Calculated properties

We ran MACE-MPA-0 (machine-learned potential) on tetragonal CoNi4Pd3 in P4/mmm and found that its C44 is 113.5 GPa, its polycrystalline Poisson's ratio ν (Hill average) is 0.321, its polycrystalline longitudinal sound velocity is 5.323 km s⁻¹, its vt (polycrystal) is 2.735 km s⁻¹ and its Debye temperature from elastic constants is 390.5 K.